Computed values

With r²SCAN, we obtain for GaSiCN (P3m1) (remark: without LO-TO splitting) a highest-frequency Γ mode without LO–TO splitting of 796 cm⁻¹.
With GGA-PBEsol, we obtain for YPtAuAg (I-4m2) (+1% uniaxial strain along [001], other dimensions held) (remark: without LO-TO splitting) a highest-frequency Γ mode without LO–TO splitting of 191 cm⁻¹.
Calculations on RuLaAsO (P4/nmm, #129) with r2SCAN+rVV10 yield a mean atomic volume of 18.0 Å³ per atom.
Calculations on Mg3Ti2 (R-3m) with r²SCAN yield a DOS near E$_{F}$ (about ±0.2 eV) of 0.652 states/eV per atom.
Calculations on GaZn$_{3}$Ni$_{3}$ (R-3m, #166) with GGA-PBEsol yield a c$_{44}$ of 43.34 GPa, a ν$_{VRH}$ of 0.348, a v$_{L}$ (polycrystal) of 5.104 km s⁻¹, a polycrystalline transverse sound velocity of 2.466 km s⁻¹ and an elastic-constant Debye temperature T$_{D}$ of 352.6 K.
With evGW0@r2SCAN, we obtain for RbKPtC2 (P3m1) a computed band gap E$_{g}$ of 1.69 eV.
Calculations on WCoPt (Imm2) (+1% uniaxial strain along [010]) with LDA yield a DOS near E$_{F}$ (about ±0.2 eV) of 0.782 states/eV per atom, a ⟨v$_{F}$⟩ of 4.055 10⁵ m/s, a strain energy E$_{s}$ of 0.897 meV per atom and an applied uniaxial stress (σ > 0 for tension) of 2.213 GPa.
Calculations on BTe (Fmm2, #42) with r2SCAN+D3(BJ) yield a crystal density of 5.454 g/cc, an average nearest-neighbor distance ⟨d$_{NN}$⟩ of 2.003 Å, a unit-cell edge length a of 3.547 Å, a length of lattice vector c of 6.128 Å and an average distance from the Te site to its 3 nearest neighbors of 2.299 Å.
Calculations on Mn$_{6}$N (P-31m, #162) with LDA yield a computed band gap E$_{g}$ of 0.00 eV.
With r²SCAN, we obtain for ScZn2In (P4/mmm) a DOS near E$_{F}$ (about ±0.2 eV) of 0.566 states/eV per atom, a ⟨v$_{F}$⟩ of 6.195 10⁵ m/s, a direction-averaged ω$_{p}$ of 6.183 eV, an intraband plasma frequency ω$_{p}$ (E ∥ ab) of 5.905 eV, a Drude plasma energy ħω_p along the c axis of 6.704 eV and a bulk resistivity × MFP, directional mean of 9.345 10⁻¹⁶ Ω m².
With r²SCAN, we obtain for Cd3Hg3S2Se4 (P3m1) (remark: doubtful) a c-axis κ$_{lat}$ at 300 K of 0.431 W/(m·K).
Calculations on Na2Li2Cl3Br (P4/mmm) with r²SCAN yield a mean high-frequency relative permittivity of 2.664, a polarization-averaged long-wavelength refractive index of 1.632 and a Δn (n$_{e}$ − n$_{o}$) of 0.000.
With HSE, we obtain for InZnY$_{2}$ (Fm-3m, #225) (+0.5% biaxial strain in the (110) plane) a computed band gap E$_{g}$ of 0.00 eV.
Calculations on ScYGe$_{2}$O$_{7}$ (C2, #5) with GGA-PBEsol yield a formation energy per atom of -2.64 eV atom⁻¹.
With PET-OMat-S (machine-learned potential), we obtain for InSc$_{2}$LaN$_{4}$ (Pmmm, #47) a formation energy per atom of -1.10 eV atom⁻¹.
With GGA-PBEsol, we obtain for Sc$_{4}$PSe$_{3}$ (Pm-3m, #221) (-1% biaxial strain in the (111) plane) a strain energy E$_{s}$ of 1.712 meV per atom and an average in-plane stress (σ$_{xx}$ + σ$_{yy}$)/2 (tensile > 0) of -1.449 GPa.
Calculations on SrMgC2O6 (R-3) (+2% biaxial strain in the (0001) plane) with HSE yield a computed min. direct gap of 7.206 eV.
With MACE-MPA-0 (machine-learned potential), we obtain for TaSc$_{2}$LiO$_{6}$ (R3, #146) (remark: without LO-TO splitting) a highest-frequency Γ mode without LO–TO splitting of 728 cm⁻¹.
With LDA, we obtain for SnLa$_{2}$CaN (P4/mmm, #123) a DOS near E$_{F}$ (about ±0.4 eV) of 0.475 states/eV per atom.
With GGA-PBEsol, we obtain for ordered CsNaCdTe$_{1.5}$Se$_{0.5}$ (C2, #5) a computed band gap E$_{g}$ of 1.17 eV.
Calculations on AuLaN (P4/nmm, #129) with optPBE-vdW yield a c$_{33}$ of 174.1 GPa, a c$_{44}$ of 44.83 GPa, a ν$_{VRH}$ of 0.295, a v$_{L}$ (polycrystal) of 4.111 km s⁻¹, a polycrystalline transverse sound velocity of 2.217 km s⁻¹ and an elastic-constant Debye temperature T$_{D}$ of 277.3 K.
Calculations on HgTl$_{2}$SiSe$_{4}$ (I-42m, #121) (+1.5% biaxial strain in the (100) plane) with LDA yield a computed min. direct gap of 0.823 eV.
Calculations on L12 PbPt$_{3}$ (Pm-3m, #221) with PET-OMat-S (machine-learned potential) yield a formation energy per atom of -0.08 eV atom⁻¹.
With optB86b-vdW, we obtain for GaIn$_{2}$Te$_{3}$ (P-3m1, #164) (+1% biaxial strain in the (0001) plane) a DOS near E$_{F}$ (about ±0.2 eV) of 0.403 states/eV per atom.